Calculated properties

| Compound | System | Method | Remark | Result |
|---|---|---|---|---|
| α-cristobalite SiO2(101) surface with 2.4 OSi(CH3)3 and 2.4 OH groups per nm² | B atom (in BCl2; bonded to 2 Cl, and to C of the surface) of reacted BCl3 (split into CH3BCl2 (with CH3 from the slab, with no bond to the surface) and Cl (on Si)), coverage = 0.61/nm2 | r2SCAN+rVV10 | one of several forms of this termination; other products may be lower | bond length B-Cl 1.76 Å; bond length B-C (to the surface) 1.55 Å; height above the adsorbate-free surface's top heavy atom 0.4 Å |
| a-InGaZnO4 obtained at a quenching rate of 270 K ps⁻¹ | Ga atom (bonded to 4 O; 2.62 Å from the defect) at interstitial H (charge +1; as a hydroxyl; nearest metals Zn at 2.3 Å, In at 2.6 Å, Ga at 2.6 Å, Zn at 2.7 Å and In at 3.0 Å) | r2SCAN | such values missed their lab check; a learned potential made the glass | quadrupole coupling C_Q of ⁷¹Ga 19.5 MHz; field-gradient asymmetry η 0.77 |
| Ru (0001), bare | reaction MoO2Cl2 → MoOCl* + O* + Cl* (in which further bonds part too), 10 Pa gas pressure, 1.01 nm² cell | transition-state theory on r2SCAN+rVV10 | this method missed its lab check on sticking probabilities; a higher saddle may lie on the way; other bonds change too; the adsorbed molecule has a nearly broken bond; the product can fall back, so it assumes a further step that takes 1 s; the saddle may be that of another motion; with estimated vibrations | log10 of the net rate per site in s⁻¹, ignoring competing reactions (150 °C) 0.6; log10 of the net rate per site in s⁻¹, ignoring competing reactions (250 °C) 0.5; log10 of the net rate per site in s⁻¹, ignoring competing reactions (350 °C) 0.5; log10 of the net rate per site in s⁻¹, ignoring competing reactions (450 °C) 0.4 |